DFT results

| Crystal | Space group | Case | measured | Method | Remark | Result |
|---|---|---|---|---|---|---|
| SrBaF2Cl2 | Imma | uniaxially strained by +0.5% along [010] | - | GGA-PBE | - | volume 22.3 Å³ per atom |
| V2CO | R-3m | at 6 GPa | - | PET-OMat-S (machine-learned potential) | - | volume 9.7 Å³ per atom |
| MnMgOS | Cm | - | - | GGA-PBE | - | net moment 0.00 μB per atom |
| BaCaSn2O6 | P4/mmm | - | - | r²SCAN | - | energy of formation -2.43 eV per atom |
| SnZrGe2Si2N8 | Pm | +1.5% biaxial strain in the (010) plane | - | PET-OMAD-S (machine-learned potential) | - | energy relative to the unstrained cell 5.785 meV/atom; mean in-plane stress, positive in tension 4.671 GPa |
| Pb4HgPd | I422 | - | - | GGA-PBE | - | density 11.57 g/cm³; mean distance to the nearest neighbour 3.077 Å; lattice constant a 7.531 Å; lattice constant c 5.751 Å; mean distance from the Pd site to its 10 nearest neighbours 3.117 Å |
| ordered In0.875Ga0.125 | Cmmm | uniaxially strained by -0.75% along [100] | - | PET-OMat-S (machine-learned potential) | - | energy relative to the unstrained cell 0.069 meV/atom; uniaxial stress, positive in tension -0.113 GPa |
| Sn2InPd | P-3m1 | (10-10) plane strained biaxially by -2.4% | - | revPBE | - | density of states within about 0.2 eV of the Fermi level 0.364 states/eV per atom; mean Fermi velocity 7.884 10⁵ m/s |
| Cs2SnBrClI4 | I4mm | -1.5% biaxial strain in the (001) plane | - | r²SCAN | - | lattice constant a 8.109 Å; lattice constant c 11.52 Å; density 4.417 g/cm³; mean distance to the nearest neighbour 3.023 Å; shortest distance from Br to its first shell of neighbours 2.668 Å; longest distance from Br to its first shell of neighbours 2.668 Å |
| CuAlCl2Br2 | Cm | -2% uniaxial strain along [010] | - | PBE+D3(BJ) | - | volume 23.0 Å³ per atom |
| purple plague (Al2Au) | - | uniaxially strained by +1.6% along [001] | - | GGA-PBE | - | density of states within about 0.2 eV of the Fermi level 0.308 states/eV per atom; mean Fermi velocity 10.79 10⁵ m/s; energy relative to the unstrained cell 0.802 meV/atom; uniaxial stress, positive in tension 0.936 GPa |
| TiZrHf2N4 | R3m | - | - | SevenNet-0 (machine-learned potential) | - | energy of formation -1.76 eV per atom |
| AlIn2As2Sb | Imm2 | uniaxially strained by -1% along [001] | - | DFT-LDA | - | volume 27.7 Å³ per atom |
| rhombohedral FeBiO3 | - | - | ordered moment 3.7 μB (perovskite, for Fe, neutron diffraction) | TPSS | - | hole mass (harmonic mean over directions) 2.968 m_e; largest spin moment on one atom 3.748 μB |
| C2Si | P3m1 | - | - | GGA-PBE | - | static permittivity 9.2 |
| Cd2STe | P3m1 | - | - | PET-OMAD-S+D3(BJ) (machine-learned potential) | - | volume 28.2 Å³ per atom |
| Mn2SrBaO6 | P4/mmm | in the BaSrTa2O6 lattice | - | rSCAN | - | net moment 0.69 μB per atom |
| PtSnTe4 | P2/m | (010) plane strained biaxially by -2% | - | rev-vdW-DF2 | - | volume 27.2 Å³ per atom |
| ScBi2GaO6 | R3 | - | - | GGA-PBE | doubtful | hole mass (harmonic mean over directions) 1.743 m_e |
| GdBa | Pm-3m | (001) plane strained biaxially by -1% | - | GGA-PBE | - | net moment 3.85 μB per atom |
| ordered Al0.5In0.5 | R-3m | - | - | GGA-PBEsol | doubtful | energy relative to the P4/mmm structure 16.77 meV/atom |
| PbNa2O2 | C2/c | in the Ag2PbO2 lattice | - | GGA-PBE | - | mean distance to the nearest neighbour 2.134 Å; mean distance from the Na site to its 2 nearest neighbours 2.127 Å |
| TiTaW2N4 | P2/m | at 2.5 GPa | - | PET-OMat-S (machine-learned potential) | doubtful: it relaxed to a cell whose proportions differ from the given one's by over 8% | volume 10.2 Å³ per atom |
| delafossite AgLuO2 | - | uniaxially strained by +1% along [11-20] | - | PET-OMat-S (machine-learned potential) | - | volume 15.8 Å³ per atom |